{"formula": "lanthanum indium carbide (La9In3C2)", "sg": "P-3m1", "case": "neutral native indium interstitial (In_i), 28-atom cell", "xc": "r²SCAN", "largest shift of a host atom [Å]": 0.480}
{"formula": "Co8N", "sg": "Fm-3m", "case": "(111) surface, 4.1 Å film", "xc": "HSE", "remark": "doubtful: the run may have ended in a false, metastable or unconverged electronic or spin state", "work function [eV]": 4.70}
{"formula": "sodium cadmium indium sulfide (NaCd2InS4)", "sg": "I-42m", "case": "(100)-oriented surface, 6.0 Å film", "xc": "HSE", "calculated band gap [eV]": 2.51}
{"formula": "KTaO3", "sg": "Pm-3m", "case": "Cs substituting for K, 1 in 8", "xc": "r²SCAN", "remark": "doubtful", "substitution energy [eV]": 1.66}
{"formula": "Cs2PdI2Cl4", "sg": "I4/mmm", "case": "(100) surface, 12.1 Å film", "xc": "HSE", "mean distance to the nearest neighbour [Å]": 2.702, "distance between the film's outermost nuclei [Å]": 11.25, "shortest distance between two atoms [Å]": 2.304}
{"formula": "Zn7S6Te", "sg": "Cm", "xc": "revPBE0", "calculated widest gap near the Fermi level [eV]": 2.890, "calculated gap between filled and empty levels [eV]": 2.890}
{"formula": "In2Ga3P5", "sg": "C2", "xc": "r²SCAN", "lattice constant a [Å]": 12.54, "lattice constant b [Å]": 5.636, "lattice constant c [Å]": 8.876, "β of the conventional cell [°]": 134.7}
{"formula": "lanthanum chromium fluoride (LaCrF6)", "sg": "Fm-3m", "case": "neutral copper interstitial defect (Cu_i), 32-atom cell, from the pure elements", "xc": "DFT-LDA", "remark": "doubtful: it includes the strain energy of another functional's geometry", "defect formation energy [eV]": 3.76}
{"formula": "Sc-Ir-In compound Sc5Ir4In", "sg": "P4/mmm", "case": "(110)-oriented surface, 8.8 Å film", "xc": "vdW-DF2", "calculated band gap [eV]": 0.00}
{"formula": "Nb11Mo", "sg": "Cmmm", "case": "(010) surface, 13.8 Å film", "xc": "r²SCAN", "surface energy [J/m2]": 2.25}
{"formula": "NiSi", "sg": "P4/mmm", "case": "(101) surface, 10.1 Å film", "xc": "PET-OMat-S (machine-learned potential)", "surface energy [J/m2]": 0.68}
{"formula": "manganese cobalt telluride (Mn3Co2Te6)", "sg": "R-3", "xc": "HSE", "net moment [μB/atom]": 1.38}
{"formula": "TiTa2Sb", "sg": "P42/mmc", "case": "Hf substituting for Ti, 1 in 8", "xc": "r²SCAN", "lattice constant a [Å]": 5.302, "lattice constant c [Å]": 5.200, "mean distance from the doped site to its 2 nearest neighbours [Å]": 2.667, "change in volume per atom [%]": 0.698}
{"formula": "titanium niobium sulfide (TiNb3S8)", "sg": "P-3m1", "xc": "r²SCAN+rVV10", "density of states within about 0.4 eV of the Fermi level [states/eV per atom]": 0.494}
{"formula": "Sc2IrAg", "sg": "Fm-3m", "case": "(110) surface, 9.3 Å film", "xc": "TASK", "density of states within about 0.2 eV of the Fermi level [states/eV per atom]": 0.565}
{"formula": "Mn-Fe-Ni compound MnFe4Ni5", "sg": "P4/m", "case": "(101)-oriented surface, 8.9 Å film", "xc": "GGA-PBEsol", "net moment [μB/atom]": 1.72}
{"formula": "cesium beryllium fluoride (CsBeF3)", "sg": "P2_12_12_1", "case": "(001)-oriented surface, 12.9 Å film", "xc": "GGA-PBEsol", "electron affinity [eV]": 0.69}
{"formula": "WPtAl", "sg": "I-4m2", "xc": "HSE", "density of states within about 0.4 eV of the Fermi level [states/eV per atom]": 0.344}
{"formula": "Hf2VZn", "sg": "P4/mmm", "case": "neutral Zn-on-Hf antisite, 32-atom cell, from the pure elements", "xc": "PET-OMat-S (machine-learned potential)", "defect formation energy [eV]": 0.46}
{"formula": "Fr2AgSbCl6", "sg": "Fm-3m", "case": "neutral O interstitial, 30-atom cell, from the pure elements", "xc": "GGA-PBEsol", "defect formation energy [eV]": 2.79}
{"formula": "strontium lead sulfide (Sr4PbS5)", "sg": "I4/m", "xc": "GGA-PBEsol", "elastic constant C13 [GPa]": 18.38, "elastic constant C33 [GPa]": 128.4, "elastic constant C44 [GPa]": 23.02, "Poisson's ratio (Hill average)": 0.250, "longitudinal speed of sound in a polycrystal [km/s]": 4.678, "transverse speed of sound in a polycrystal [km/s]": 2.700}
{"formula": "Pt5NiCu4", "sg": "P4/mmm", "case": "(110) surface, 5.8 Å film", "xc": "r²SCAN", "net moment [μB/atom]": 0.21}
{"formula": "TaIrCu3Ni", "sg": "R3m", "xc": "DFT-LDA", "remark": "doubtful: it includes the strain energy of another functional's geometry", "energy of mixing from TaIrCu4 and TaIrNi4 in the F-43m structure [meV/atom]": 16.58}
{"formula": "zirconium tantalum carbide (Zr3Ta2C5)", "sg": "C2/m", "case": "hafnium substitutional on tantalum (HfTa), 1 in 6", "xc": "HSE", "substitution energy [eV]": -0.57}
{"formula": "cesium thallium chloride (Cs2TlCl5)", "sg": "I4mm", "xc": "HSE", "calculated band gap [eV]": 3.62}
{"formula": "Ta3RuSe8", "sg": "Cm", "case": "Bi substituting for Se (site 3 of 4), 1 in 16", "xc": "DFT-LDA", "remark": "doubtful: it includes the strain energy of another functional's geometry", "substitution energy [eV]": 2.26}
{"formula": "YTlSSe", "sg": "P63mc", "case": "(11-20) surface, 4.0 Å film", "xc": "TM", "electron affinity [eV]": 2.81}
{"formula": "mercury aluminum gallium selenide (HgAlGaSe2)", "sg": "C2/m", "xc": "GGA-PBEsol", "remark": "doubtful", "mean electron mass [m_e]": 0.26}
{"formula": "Ba-Sr-Mg-In compound Ba4Sr8MgIn3", "sg": "I4mm", "xc": "GGA-PBEsol", "energy of formation [eV/atom]": -0.19}
{"formula": "Zr6N5O", "sg": "C2/m", "xc": "GGA-PBEsol", "density of states within about 0.4 eV of the Fermi level [states/eV per atom]": 0.349}
{"formula": "Nb3Se4", "sg": "P63/m", "case": "Rh substituting for Nb, 16.7% Rh", "xc": "GGA-PBEsol", "density of states within about 0.4 eV of the Fermi level [states/eV per atom]": 0.502}
{"formula": "Mg-Ru-Ga compound Mg2RuGa", "sg": "P6_3/mmc", "case": "silver substitutional on ruthenium (AgRu), 1 in 8", "xc": "HSE", "remark": "doubtful", "substitution energy [eV]": 0.29}